With DFT (PBEsol), we obtain for a (110)-stacked superlattice of perovskite-structured SrTiO<sub>3</sub> and SrZrO<sub>3</sub> (alternating 2 and 2 cation planes, zero stress) (remark: not checked against measurements) a formation energy relative to 0.5 perovskite SrTiO<sub>3</sub> + 0.5 perovskite SrZrO<sub>3</sub> of 77.7 meV per formula unit. With HISS, we obtain for a Si dangling bond (backed by three Si, a centre of the Pb family) with added F near the interface of HfO<sub>2</sub>/SiO<sub>2</sub> on a Si(110) substrate (interface 4 (lower Si(110) face in contact with SiO<sub>2</sub>), 0.6 Å into the Si) (remark: one site in one model; the site was built around H, so may be tight; a lower structure may be missing; not checked against measurements) a F binding energy at fixed charge state q = 0 (free-atom reference, positive = bound) of 5.72 eV, an energy required to remove F as a free atom with E<sub>F</sub> at the top of the Si valence band of 5.64 eV, a F detachment energy to a free atom (electron chemical potential at Si midgap, positive if bound) of 5.72 eV and a dissociation energy to release a free F atom with the Fermi level at the CBM of Si (positive if bound) of 5.55 eV. With r2SCAN + Landauer transport, we obtain for W substituting for Al at the (211) twin boundary in θ-CuAl2 (1.36 solute atoms per nm²) (remark: this method missed its lab check on pure metals' clean boundaries; may include another fault beside the boundary; may not be converged) a RA_doped − RA_clean of 0.109 fΩ m², a RA of 1.02 fΩ m², an average reflection probability R of 49.3 % and a G/A (Landauer) of 0.4824 ×10¹⁵ S/m². With r2SCAN meta-GGA, we obtain for an O atom (bonded to 2 In and 2 Ga; 3.17 Å from the defect) at interstitial H (charge -1; as H on metal; nearest metals Ga at 1.7 Å, In at 2.1 Å, Zn at 3.5 Å, Ga at 3.6 Å and Ga at 3.8 Å) in amorphous In-Ga-Zn oxide (In:Ga:Zn = 1:2:1) (remark: not checked against measurements; a learned potential made the glass; usually not the lowest form at this charge; includes a lasting rearrangement of the glass; without the cell's charged background, about 0.2 eV higher per unit of positive charge; with the core hole its sign may differ) an initial-state O 1s binding energy relative to the average for oxygen in the defect-free film of 0.33 eV and an initial-state chemical shift of the O 1s XPS binding energy from the same atom's defect-free value of 0.03 eV. With r2SCAN+rVV10 on r2SCAN geometries, we obtain for an extra Mg atom in hydrogenated amorphous carbon (a-C:H) with 36% H (charge +1, Fermi level at mid-gap, mean over cells' lowest sites) (remark: not checked against measurements; the glass is a bond-switching model; charge or spin leaves the guest in some cells) a formation energy in the Mg-rich limit (bulk Mg reference) of 1.49 eV and a solution energy relative to an isolated Mg atom of -0.33 eV. Calculations on the complex formed by a fluorine-on-oxygen substitution and a lanthanum-on-hafnium substitution (FO–LaHf) in HfZrO<sub>4</sub> (Pc, no. 7) (polar orthorhombic phase, Hf and Zr in alternate (001) planes, charge 0, on the O site with 2 Hf at 2.04 to 2.13 Å and 1 Zr at 2.17 Å, atom: O with 1 Zr at 2.03 Å, 1 Hf at 2.06 Å and 1 La at 2.21 Å, 2.2 Å from the defect) with HSE06 ΔSCF on r2SCAN geometries (remark: such values missed their lab check) yield an O 1s core-level shift relative to the same site in the perfect crystal of -0.25 eV and a ΔE<sub>B</sub>(O 1s) relative to the perfect-crystal O site average of -0.49 eV. Calculations on the band of the N-H stretch of hydrogen-bonded NH2 bonded to Si (one mode per cell) at the reacting site after the step N-HfCl2(NH2)* + NH3 → N-HfCl(NH2)2* + HCl (earlier: HfCl4 binds at N-H and loses Cl as HCl, then NH3 replaces the grafted group's Cl with NH2, releasing HCl) on β-Si<sub>3</sub>N<sub>4</sub>(0001) with 6.0 NH<sub>2</sub>/nm² and 6.0 NH/nm² (supercell cross-section 1.5 nm²) with DFT (PBEsol) (remark: the product may have lower forms) yield a mean bond distance of the stretching bonds of 1.046 Å. With transition-state theory on RPBE//r2SCAN+rVV10, we obtain for the reaction H2O(g) + C2H5* → OH* + C2H6(g) (exchange with a surface group; the molecule's H atom bonds to the surface group's C atom, and the rest of the molecule stays on the surface) at a surface Al atom on otherwise H-covered AlN(0001) (H on three top atoms in four, a neighbouring Al bears H, 1.00 nm² cell) (remark: not checked against measurements; the surface rearranged as it relaxed) a log_10 k(1100 °C) for barrier crossing by the adsorbed reactant (k in s⁻¹) of 9.9, a log_10 k(1350 °C) for barrier crossing by the adsorbed reactant (k in s⁻¹) of 10.4 and a log_10 k(1600 °C) for barrier crossing by the adsorbed reactant (k in s⁻¹) of 10.8. With r2SCAN meta-GGA, we obtain for a Ga atom (bonded to 4 O; 3.24 Å from the defect) at an O vacancy holding two H (charge +2; as one H on metal and a hydroxyl; the missing O was bonded to 3 Ga; nearest metals Ga at 1.8 Å, Ga at 2.1 Å, Ga at 2.1 Å, Ga at 3.1 Å and Ga at 3.6 Å) in amorphous In-Ga oxide (In:Ga = 1:5) (remark: not checked against measurements; a learned potential made the glass; without the cell's charged background, about 0.2 eV higher per unit of positive charge; with the core hole its sign may differ) an initial-state Ga 1s binding energy relative to the average for gallium in the defect-free film of 0.39 eV and an initial-state chemical shift of the Ga 1s XPS binding energy from the same atom's defect-free value of 0.29 eV. Calculations on the complex formed by a gallium-on-silicon substitution and a phosphorus-on-silicon substitution (GaSi–PSi) in α-quartz SiO<sub>2</sub> (most stable geometry for each charge state) with HSE06 hybrid DFT (remark: not checked against measurements) yield an Ω<sub>rel</sub> at q = 0 of 0.1 Å^3, a biaxial strain coefficient of the formation energy, (001) plane, tensile strain positive, charge state q = 0 of -3 meV/%, a minimum ∂E<sub>form</sub>/∂ε over orientations, uniaxial tension along [100] with lateral relaxation, charge state 0 of -24 meV/% and a dE_f/dε for uniaxial stress ∥ [100] (ε > 0 in tension, q = 0, max. over orientations) of 27 meV/%. Calculations on MoO<sub>2</sub>(acac)2* → MoO(acac)2* + O* on Mo(321) with 5.4 Si/nm² preadsorbed (1.67 nm² cell, acac: acetylacetonate) with r2SCAN+rVV10//rev-vdW-DF2 (remark: the same calculation in rev-vdW-DF2 missed its lab check on clean surfaces' barriers) yield an E<sub>TS</sub> − E<sub>IS</sub>, with the adsorbed reactant as initial state of 0.17 eV and a transition-state energy referenced to the vapour-phase reactant of -4.33 eV. Calculations on an ordered monolayer of the amine C4H11N (R-NH2 → RNH2*, R = butyl) on bare RuO2(110) (5.1 molecules per nm², 2 per cell) with rev-vdW-DF2 (remark: this kind of calculation missed its lab check; r2SCAN+rVV10's magnetism here may be an artefact; such changes were mostly too negative; without spin, though the layer may be magnetic) yield a work function shift ΔΦ on coating of -2.83 eV. Calculations on the reaction PtO(Cp)* → PtO* + (Cp)* on Pt(111) with harmonic transition-state theory on RPBE//rev-vdW-DF2 (remark: an adsorbate's ring lies on the surface, and has nearly left its metal) yield a log10 k<sub>fwd</sub> (s⁻¹) at 200 °C of 5.8, a log10 k<sub>fwd</sub> (s⁻¹) at 300 °C of 7.2 and a log10 k<sub>fwd</sub> (s⁻¹) at 400 °C of 8.1. Calculations on [Ca(C<sub>4</sub>H<sub>4</sub>O<sub>6</sub>)(OH)(H<sub>2</sub>O)<sub>4</sub>]- in aqueous media (distorted octahedral, singlet, ligand bound by 1 carboxyl O, protonated at alcohol O ×2; ligand, in any protonation state: L-tartrate) with ωB97M-V/SMD//B3LYP-D4 with no outer waters yield a HOMO energy level (E<sub>HOMO</sub>) of -9.679 eV, a LUMO eigenvalue (state may have diffuse character) of 0.607 eV, a continuum solvation energy of -365.5 kJ mol⁻¹ and a dipole moment about the center of mass of 12.51 D. Calculations on a Ga atom (bonded to 6 O at 1.89 to 2.08 Å) in amorphous In-Ga-Zn-O (In:Ga:Zn = 1:4:1) (sample 7, generated by quenching, no defect introduced) with LAK on r2SCAN geometries (remark: such values missed their lab check; a learned potential made the glass; the sign means little, as η is near 1) yield a ⁷¹Ga quadrupole coupling constant (C_Q) of -11.0 MHz. Calculations on the reactant complex of the gas-phase abstraction Zr(N(CH3)2)4 + CH3 → Zr(CH3NCH2)(N(CH3)2)3 + CH4 (doublet) with ωB97X-D3(BJ) yield a C-H bond length (bond that breaks during the reaction) of 1.11 Å, a bond order (Mayer) of the C–H bond broken on going from reactants to products of 0.92, a C–H distance (bond formed in the reaction) of 2.65 Å and a MBO of the C–H bond that forms in the reaction of 0.03. With r2SCAN meta-GGA, we obtain for Be impurity at the coincidence-matched Cu(111)/Ta(110) (bcc) heterointerface (solute on the most open Cu site, 0.78 nm² per solute atom, 14:10 surface-cell match, 10.2° rotation, Ta strain 3.1% and -2.7%) (remark: not checked against measurements; an idealized interface, with no sites tried inside the Ta) an E<sub>seg</sub> relative to a substitutional site in bulk Cu (negative if bound) of 0.08 eV. With HSE06 + one-dimensional multiphonon theory, we obtain for a Cu-for-B substitution in zinc-blende BN (μ_tot(q = +1) = 3 μB, μ_tot(q = 0) = 2 μB) (remark: such values missed their lab check badly, and real capture can be far faster) a σ<sub>p</sub> (direct multiphonon, 300 K, q = 0) of 1.3e-15 cm², a σ<sub>p</sub> (direct multiphonon, 150 K, q = 0) of 1.7e-15 cm², a σ<sub>p</sub> (direct multiphonon, 450 K, q = 0) of 1.2e-15 cm², a hole trapping coefficient at room temperature via direct multiphonon emission, trap charge state 0 prior to capture of 1.6e-08 cm³/s and a thermal activation energy of σ<sub>p</sub> near 300 K, hole capture by the defect in charge state 0 of -0.01 eV. With G0W0 from r2SCAN + r2SCAN relaxation energies, we obtain for O on As's site in InAl3As4 (P-43m) (an ordered alloy) (remark: not converged with the cell's size; not checked against measurements) a transition level (+/-) above E<sub>v</sub> of 1.14 eV. Calculations on the complex formed by a gallium-on-magnesium substitution and an interstitial hydrogen atom (Ga<sub>Mg</sub>–H<sub>i</sub>) in B1 MgO (charge +1, spin 1/2, about C4v symmetry, nucleus: Mg with 6 O at 2.08 to 2.12 Å, 4.46 Å from the atom with the most spin, mean of 4 alike) with DD-PBE0 on HSE06 geometries (remark: this charge is never the stable one) yield a ²⁵Mg NQCC of -1.06 MHz and a local spin population from Voronoi analysis of 0.006 electrons. Calculations on the reaction O-Ta(NtBu)(NEt2)2* + H2O → O-Ta(NtBu)(NEt2)(OH)* + HNEt2 (co-reactant's ligand exchange; following O-H* + Ta(NtBu)(NEt2)3 → O-Ta(NtBu)(NEt2)2* + HNEt2; the grafted Ta is bonded to one O and two OH of the surface) on hydroxylated α-Al<sub>2</sub>O<sub>3</sub>(0001) slab carrying 15.3 bridging OH groups per square nanometre (slab area 1.37 nm² per cell) with RPBE//r2SCAN+rVV10 (remark: not checked against measurements; includes a rearrangement of the surface) yield an E<sub>ads</sub> before reaction (negative = bound) of -0.21 eV. Calculations on the complex formed by a tantalum-on-zirconium substitution and a zirconium vacancy defect (TaZr–VZr) in monoclinic ZrO<sub>2</sub> (P2<sub>1</sub>/c, no. 14) (net charge -3 e) with r2SCAN meta-GGA yield a Bader effective charge of an individual O atom at a distance of 1.3 Å from the defect center of -1.14 e, a Bader effective charge of an individual O atom at a distance of 1.4 Å from the defect center of -1.15 e, a Bader effective charge of an individual O atom at a distance of 2.5 Å from the defect center of -1.27 e, a Bader effective charge of an individual O atom at a distance of 2.6 Å from the defect center of -1.19 e, a Bader effective charge of an individual O atom at a distance of 2.7 Å from the defect center of -1.36 e and a Bader effective charge of an individual O atom at a distance of 2.8 Å from the defect center of -1.27 e. Calculations on the gas-phase protolysis MoO2(acac)2 + HI → MoO2(acac)I + Hacac (Hacac: acetylacetone (enol), acac: acetylacetonate) with PBE0-D3(BJ)//ωB97X-D3(BJ) (remark: the same calculation in ωB97M-V missed its lab check on activation energies) yield an activation enthalpy ΔH‡ at 298 K for the singlet pathway from isolated reactants of 35.8 kJ mol⁻¹. With DFT (PBEsol), we obtain for Mn on the Co site at the CSL interface between Si-terminated CoSi<sub>2</sub>(111) and Si-terminated 3C-SiC(111) (one solute atom per 1.10 nm², with SiC strained 1.5% and 1.5% to fit a 9:13 surface-cell match at 13.9° rotation) (remark: not checked against measurements; an idealized interface, with no sites tried inside the SiC) an impurity segregation energy at the most favourable site with respect to a substitutional lattice site in bulk CoSi<sub>2</sub> (negative = exothermic) of -0.32 eV.